First-principles data

r2SCAN gives monoclinic Zr₂₈Ti₈CoIn₈Pb₈C₂₀Bi₃ (No. 8) a density of 7.74 g/cm³, an energy above competing phases of 69 meV/atom, a cohesive energy of 6.02 eV/atom and a states at Fermi level of 0.33 per eV per atom. r2SCAN predicts that orthorhombic Hf₅Ge₄ (No. 62) has a density of 11.74 g/cm³, an energy above competing phases of -35 meV/atom, a cohesive energy of 6.02 eV/atom and a states at Fermi level of 0.36 per eV per atom. r2SCAN predicts that orthorhombic AlFe₄B₄ (No. 71) has a density of 6.28 g/cm³, an energy above competing phases of 5 meV/atom, a cohesive energy of 5.51 eV/atom and a states at Fermi level of 0.38 per eV per atom. r²SCAN+rVV10 predicts that tetragonal SnZnN₂ (No. 115) has a density of 6.59 g/cm³, an energy above competing phases of 10 meV/atom and a cohesive energy of 3.80 eV/atom. r²SCANh predicts that AcBi12Sc11O36 (P1) has a density of 7.56 g/cm³ and an energy above competing phases of 43 meV/atom. r2SCAN gives Ta19Nb4Pb2 (P4/mmm) a density of 14.79 g/cm³, an energy above competing phases of 33 meV/atom, a cohesive energy of 7.28 eV/atom and a states at Fermi level of 1.17 per eV per atom. r²SCAN+rVV10 gives monoclinic ZrHf₂O₅Se (No. 14) a density of 8.86 g/cm³, an energy above competing phases of 32 meV/atom and a cohesive energy of 7.47 eV/atom. r²SCAN+rVV10 predicts that Na2BiS2 (P-1) has a density of 4.21 g/cm³, an energy above competing phases of 89 meV/atom and a cohesive energy of 3.09 eV/atom. PBEsol predicts that Sc7Hg2B12 (P-3m1) has a density of 5.86 g/cm³, an energy above competing phases of 20 meV/atom and a states at Fermi level of 0.40 per eV per atom. r2SCAN gives trigonal Ir₁₂Co₁₂Mn₂B (No. 143) a density of 15.16 g/cm³, an energy above competing phases of 101 meV/atom, a cohesive energy of 5.74 eV/atom and a states at Fermi level of 0.78 per eV per atom. r²SCAN+rVV10 gives monoclinic ScSnF₅·H₂O (No. 8) a density of 3.34 g/cm³, an energy above competing phases of 33 meV/atom and a cohesive energy of 4.69 eV/atom. r2SCAN predicts that LiIrPd3Zn3 (R-3m) has a density of 10.99 g/cm³, an energy above competing phases of 9 meV/atom, a cohesive energy of 3.69 eV/atom and a states at Fermi level of 0.18 per eV per atom. r2SCAN gives cubic ZnCo₃B (No. 221) a density of 7.61 g/cm³, a cohesive energy of 4.29 eV/atom and a states at Fermi level of 0.299 per eV per atom. r²SCAN+D4 gives orthorhombic HgRa₄Sb (No. 65) a density of 6.65 g/cm³. r²SCAN+rVV10 gives rhombohedral Sn₃As₂Te₂S₄ (No. 166) a density of 5.42 g/cm³, an energy above competing phases of 87 meV/atom and a cohesive energy of 3.33 eV/atom. r²SCAN+rVV10 gives triclinic CsSe₃S₃ (No. 2) a density of 3.56 g/cm³, an energy above competing phases of 33 meV/atom and a cohesive energy of 2.95 eV/atom. r2SCAN gives NaNiAl2 (Cmcm) a density of 2.96 g/cm³, a cohesive energy of 3.41 eV/atom and a states at Fermi level of 0.296 per eV per atom. r²SCAN+rVV10 gives orthorhombic SnCuLiTe₂ (No. 62) a density of 5.97 g/cm³, an energy above competing phases of 65 meV/atom and a cohesive energy of 3.25 eV/atom. r2SCAN gives Y9Zr10N20 (R-3m) a density of 6.43 g/cm³, an energy above competing phases of 40 meV/atom, a cohesive energy of 6.78 eV/atom and a states at Fermi level of 0.19 per eV per atom. r2SCAN gives Sc3Mg2B4F (P3m1) (no spin) a density of 3.00 g/cm³, a cohesive energy of 5.18 eV/atom and a states at Fermi level of 0.406 per eV per atom. r2SCAN predicts that tetragonal NiZrAsP (No. 129) has a density of 6.89 g/cm³, an energy above competing phases of 141 meV/atom, a cohesive energy of 5.00 eV/atom and a states at Fermi level of 0.33 per eV per atom. r²SCAN+rVV10 predicts that rhombohedral HgBa₃Na₂Po₂Te₂ (No. 166) has a density of 5.89 g/cm³, an energy above competing phases of 31 meV/atom and a cohesive energy of 3.43 eV/atom. r2SCAN gives Zr16Co2As17 (P-3m1) a density of 6.75 g/cm³, an energy above competing phases of 48 meV/atom, a cohesive energy of 5.45 eV/atom and a states at Fermi level of 0.31 per eV per atom. r2SCAN gives LiMgZrAl (F-43m) a density of 3.27 g/cm³, an energy above competing phases of 256 meV/atom, a cohesive energy of 3.18 eV/atom and a states at Fermi level of 0.30 per eV per atom. r2SCAN predicts that MgSnF4 (Pnna) has a density of 4.54 g/cm³, an energy above competing phases of 35 meV/atom and a cohesive energy of 4.50 eV/atom. r²SCAN+rVV10 gives MgCO3 (R32) a density of 2.92 g/cm³, an energy above competing phases of 58 meV/atom and a cohesive energy of 5.80 eV/atom. Experimentally, MgCO3 (R-3c) has a density of 2958 kg/m³ (293 K) and a cohesive energy of 5.648 eV per atom. r²SCAN+rVV10 predicts that Ca2Y2As2SeS (I4/mmm) has a density of 4.42 g/cm³, an energy above competing phases of 54 meV/atom and a cohesive energy of 5.19 eV/atom. r2SCAN gives Ru2Be (P-3m1) a density of 9.56 g/cm³, a cohesive energy of 5.37 eV/atom and a states at Fermi level of 0.956 per eV per atom. PBEsol gives NaY4GaS4 (I4/m) a density of 4.43 g/cm³, an energy above competing phases of 155 meV/atom and a states at Fermi level of 0.59 per eV per atom. r2SCAN predicts that hexagonal VAl₃N₄ (No. 194) has a density of 4.72 g/cm³, an energy above competing phases of 149 meV/atom and a cohesive energy of 5.74 eV/atom. r2SCAN gives tetragonal In₉CsAs₈Te₂ (No. 119) a density of 5.45 g/cm³, an energy above competing phases of 13 meV/atom and a cohesive energy of 2.97 eV/atom. r2SCAN gives triclinic Mn₁₂BP₂₃ (No. 1) a density of 4.67 g/cm³, an energy above competing phases of 113 meV/atom, a cohesive energy of 3.75 eV/atom and a states at Fermi level of 0.15 per eV per atom.